Simulation summary

LaHf2Fe9 [R-3m] by r2SCAN → ρλ along the worst axis 26.7 ×10⁻¹⁶ Ω m², current spin polarization 21 %
ZrRhSn [P-62m] by r2SCAN → ⟨V_Bader⟩(Zr) 14.5 Å^3, ⟨V_Bader⟩(Rh) 21.8 Å^3, ⟨V_Bader⟩(Sn) 20.7 Å^3
Mg2Cu3In3 [P63/mcm] by r2SCAN → number of electrons in occupied 3d states per Cu atom 9.8, centroid of the occupied Cu 3d PDOS (EF = 0) -3.49 eV, number of electrons in occupied 5s states per In atom 1.4, centroid of the occupied In 5s PDOS (EF = 0) -5.53 eV, number of electrons in occupied 5p states per In atom 2.5, centroid of the occupied In 5p PDOS (EF = 0) -3.24 eV
Sc2Mg5In [Amm2] by r2SCAN → orbital-resolved DOS at EF for Sc 3d (eV⁻¹ per Sc atom) 1.44, orbital-resolved DOS at EF for In 5s (eV⁻¹ per In atom) 0.011, orbital-resolved DOS at EF for In 5p (eV⁻¹ per In atom) 0.28
Ba2RhPtSn4 [Amm2] by r2SCAN → number of electrons in occupied 5p states per Ba atom 6.0, centroid of the occupied Ba 5p PDOS (EF = 0) -13.97 eV, number of electrons in occupied 4d states per Rh atom 8.6, centroid of the occupied Rh 4d PDOS (EF = 0) -2.23 eV, number of electrons in occupied 5d states per Pt atom 9.1, centroid of the occupied Pt 5d PDOS (EF = 0) -3.45 eV
CsNiCuH6 [P312] by r2SCAN shifted to the HSE06 gap → calculated absorption onset relative to the band gap 0.56 eV, direct absorption edge (α = 10 μm⁻¹) 2.12 eV, ideal solar cell efficiency for a 0.5 μm thick absorber with direct absorption only 14.2 %
FeTaO4 [P2/c] by HSE06 → calculated direct gap Eg^dir 3.67 eV, calculated electronic band gap Eg with SOC included 3.63 eV
CrIrBe4 [F-43m] by r2SCAN → enthalpy of formation -0.47 eV atom⁻¹
Y4Ru2Cu [R-3m] by r2SCAN → abs. cross section per particle volume (small sphere in water, 400–700 nm) 19 μm²/μm³, abs. cross section per particle volume (small sphere in water, 700–1350 nm) 5.1 μm²/μm³
NaYSe2 [R-3m] by r2SCAN+rVV10 → hole effective mass in the ab plane 0.62 m_e, effective hole mass along the crystallographic c axis 2.4 m_e
La3Pt8Al [R3m] by r2SCAN → absorptive part of the interband relative permittivity at 0.5 eV 72, absorptive part of the interband relative permittivity at 0.75 eV 40, absorptive part of the interband relative permittivity at 1 eV 24, absorptive part of the interband relative permittivity at 1.25 eV 27, absorptive part of the interband relative permittivity at 1.5 eV 22, absorptive part of the interband relative permittivity at 2 eV 21
HfSb [P63/mmc] by r2SCAN → closest Hf–Sb contact distance 2.92 Å
TiTaCr4 [F-43m] by r2SCAN → enthalpy of formation 0.05 eV atom⁻¹
Ca3Zn8Al3 [Immm] by r2SCAN → shear modulus of elasticity 39.4 GPa, Young's modulus of elasticity 98.2 GPa, negative ratio of transverse to axial strain 0.25, mass density 4.64 g cm⁻³, K 64.5 GPa, universal anisotropic index 0.62
HoInSnCl6 [P312] by r2SCAN+rVV10 → me* (∥ ab) 1.6 m_e, me*[001] 1.4 m_e
K4BiPu3S8 [R-3m] by r2SCAN+rVV10 → Pu atomic magnetic moment μ(Pu) 4.75 Bohr magnetons